Task: estimate the LAK on r2SCAN geometries result for an O atom (bonded to 2 Ga and 1 Zn; 3.79 Å from the defect) at an O vacancy with one H 2.2 Å away (charge -1; as H on metal; the missing O was bonded to 2 Ga and 1 Zn; the metals nearest to the vacant site are Ga at 1.2 Å, Zn at 1.9 Å, Ga at 2.4 Å, Ga at 2.7 Å and Zn at 3.1 Å) in amorphous gallium zinc oxide with an atomic Ga:Zn ratio of 2:1 (remark: such values missed their lab check; a learned potential made the glass; metals trap two of the electrons).
Answer: electric quadrupole coupling constant C_Q of the O-17 nucleus 3.59 MHz

Q: What does LAK on r2SCAN geometries give for an O atom (bonded to 3 In and 1 Zn at 2.07 to 2.20 Å) in non-crystalline In–Ga–Zn oxide with [In]:[Ga]:[Zn] = 2:1:1 (defect-free, quenched sample 8) (remark: such values missed their lab check; a learned potential made the glass)?
A: The electric quadrupole coupling constant C_Q of the O-17 nucleus is -1.69 MHz.

Task: estimate the HSE06 on r2SCAN geometries result for an O atom (bonded to 2 In and 2 Zn; 2.54 Å from the defect) at an O vacancy with one H 3.4 Å away (charge -1; as H on metal; the missing O was bonded to 3 In and 1 Zn; the metals nearest to the vacant site are In at 1.7 Å, In at 2.0 Å, In at 2.4 Å, In at 2.5 Å and Zn at 3.7 Å) in amorphous In-Zn oxide (In:Zn = 5:1) (remark: such values missed their lab check; a learned potential made the glass; the structure isn't a minimum in HSE06; it may ionize in a larger cell; metals trap two of the electrons, and in HSE06 such forms are almost never as stable as charge +1).
Answer: electric quadrupole coupling constant C_Q of the O-17 nucleus -2.03 MHz

Q: What does LAK on r2SCAN geometries give for an O atom (bonded to 1 Ga and 2 Zn at 1.81 to 2.01 Å) in amorphous gallium zinc oxide with an atomic Ga:Zn ratio of 1:1 (defect-free, quenched sample 4) (remark: such values missed their lab check; a learned potential made the glass)?
A: The electric quadrupole coupling constant C_Q of the O-17 nucleus is 4.68 MHz.

Task: estimate the r2SCAN with semicore states result for an O atom (bonded to 3 Ga at 1.81 to 1.93 Å) in amorphous In-Ga-Zn oxide (In:Ga:Zn = 1:4:1) (defect-free, quenched sample 8) (remark: such values missed their lab check; a learned potential made the glass).
Answer: electric quadrupole coupling constant C_Q of the O-17 nucleus 4.84 MHz

Task: estimate the r2SCAN with semicore states result for an O atom (bonded to 3 In and 1 Ga at 1.90 to 2.52 Å) in amorphous indium gallium oxide with an atomic In:Ga ratio of 2:1 (defect-free, quenched sample 7) (remark: such values missed their lab check; a learned potential made the glass; the sign means little, as η is near 1).
Answer: electric quadrupole coupling constant C_Q of the O-17 nucleus 3.19 MHz

Task: estimate the r2SCAN result for an O atom (bonded to 2 Ga and 1 Zn; 3.77 Å from the defect) at an O vacancy (charge +2; the missing O was bonded to 1 Ga and 3 Zn; nearest metals Zn at 2.3 Å, Zn at 2.4 Å, Zn at 2.7 Å, Ga at 3.0 Å and Ga at 3.5 Å) in amorphous Ga-Zn oxide (Ga:Zn = 1:2) (remark: such values missed their lab check; a learned potential made the glass).
Answer: electric quadrupole coupling constant C_Q of the O-17 nucleus 5.24 MHz and quadrupole asymmetry parameter η 0.82

Task: estimate the LAK on r2SCAN geometries result for an O atom (bonded to 3 Ga; 2.98 Å from the defect) at an O vacancy holding two H (charge +2; as one H on metal and a hydroxyl; the missing O was bonded to 1 In and 2 Ga; nearest metals Ga at 1.8 Å, Ga at 1.9 Å, In at 2.5 Å, Ga at 3.2 Å and Ga at 3.6 Å) in amorphous indium gallium oxide with an atomic In:Ga ratio of 1:5 (remark: such values missed their lab check; a learned potential made the glass; the sign means little, as η is near 1).
Answer: electric quadrupole coupling constant C_Q of the O-17 nucleus -4.66 MHz

Q: What does LAK on r2SCAN geometries give for an O atom (bonded to 4 Zn; 3.71 Å from the defect) at two interstitial H from a split H2 (charge 0; as one H on metal and a hydroxyl; the metals nearest to either H are Zn at 1.6 Å, Zn at 1.7 Å, Zn at 2.5 Å, Zn at 2.5 Å and In at 2.7 Å) in amorphous indium zinc oxide with an atomic In:Zn ratio of 1:3 (remark: such values missed their lab check; a learned potential made the glass; includes a lasting rearrangement of the glass)?
A: The electric quadrupole coupling constant C_Q of the O-17 nucleus is 2.09 MHz.

Q: What does r2SCAN give for an O atom (bonded to 2 In and 2 Zn; to 2 In and 1 Zn without the defect; 2.96 Å from the defect) at two interstitial H from a split H2 (charge 0; as one H on metal and a hydroxyl; the metals nearest to either H are Zn at 1.6 Å, Zn at 1.7 Å, In at 2.6 Å, Zn at 2.6 Å and In at 2.6 Å) in amorphous In-Zn oxide (In:Zn = 2:1) (remark: such values missed their lab check; a learned potential made the glass)?
A: The electric quadrupole coupling constant C_Q of the O-17 nucleus is 3.57 MHz and the quadrupole asymmetry parameter η is 0.59.

Q: What does HSE06 on r2SCAN geometries give for an O atom (bonded to 2 In and 2 Zn; 2.92 Å from the defect) at an O vacancy holding one H (charge -1; as H on metal; the missing O was bonded to 1 In and 3 Zn; nearest metals Zn at 2.0 Å, Zn at 2.2 Å, In at 2.2 Å, Zn at 2.4 Å and Zn at 3.2 Å) in non-crystalline In–Ga–Zn oxide with [In]:[Ga]:[Zn] = 2:1:3 (remark: such values missed their lab check; a learned potential made the glass; it may ionize in a larger cell; metals trap two of the electrons, and in HSE06 such forms are almost never as stable as charge +1; the sign means little, as η is near 1)?
A: The electric quadrupole coupling constant C_Q of the O-17 nucleus is 2.56 MHz.

Task: estimate the LAK on r2SCAN geometries result for an O atom (bonded to 3 Ga at 1.82 to 1.89 Å) in non-crystalline Ga2O3 (defect-free, quenched sample 7) (remark: such values missed their lab check; a learned potential made the glass).
Answer: electric quadrupole coupling constant C_Q of the O-17 nucleus 5.10 MHz

Task: estimate the LAK on r2SCAN geometries result for an O atom (bonded to 1 Ga and 2 Zn; 3.94 Å from the defect) at an O vacancy holding one H (charge -1; as H on metal; the missing O was bonded to 4 Zn; nearest metals Zn at 1.6 Å, Zn at 1.8 Å, Zn at 1.8 Å, Zn at 2.5 Å and Zn at 3.4 Å) in amorphous gallium zinc oxide with an atomic Ga:Zn ratio of 1:5 (remark: such values missed their lab check; a learned potential made the glass; metals trap two of the electrons, and in HSE06 such forms are almost never as stable as charge +1).
Answer: electric quadrupole coupling constant C_Q of the O-17 nucleus -4.54 MHz

Task: estimate the r2SCAN result for an O atom (bonded to 2 In and 2 Zn; 2.73 Å from the defect) at an O vacancy (charge 0; the missing O was bonded to 1 In and 3 Zn; nearest metals Zn at 1.5 Å, Zn at 1.7 Å, Zn at 1.8 Å, In at 2.8 Å and In at 2.9 Å) in amorphous In-Zn oxide (In:Zn = 1:2) (remark: such values missed their lab check; a learned potential made the glass).
Answer: electric quadrupole coupling constant C_Q of the O-17 nucleus 2.16 MHz and quadrupole asymmetry parameter η 0.31

Task: estimate the HSE06 on r2SCAN geometries result for an O atom (bonded to 2 Ga and 1 Zn; 3.94 Å from the defect) at interstitial H (charge -1; as a hydroxyl; nearest metals Ga at 2.4 Å, Ga at 2.5 Å, Ga at 2.5 Å, Ga at 2.7 Å and Ga at 2.9 Å) in amorphous Ga-Zn oxide (Ga:Zn = 5:1) (remark: such values missed their lab check; a learned potential made the glass; metals trap two of the electrons; includes a lasting rearrangement of the glass).
Answer: electric quadrupole coupling constant C_Q of the O-17 nucleus 5.12 MHz

Task: estimate the HSE06 on r2SCAN geometries result for an O atom (bonded to 2 In and 1 Ga; 3.08 Å from the defect) at an O vacancy holding one H (charge -1; as H on metal; the missing O was bonded to 1 In, 1 Ga and 2 Zn; nearest metals Zn at 1.5 Å, Ga at 1.7 Å, Zn at 2.0 Å, In at 2.6 Å and Ga at 3.5 Å) in non-crystalline In–Ga–Zn oxide with [In]:[Ga]:[Zn] = 1:3:6 (remark: such values missed their lab check; a learned potential made the glass; metals trap two of the electrons, and in HSE06 such forms are almost never as stable as charge +1).
Answer: electric quadrupole coupling constant C_Q of the O-17 nucleus 2.20 MHz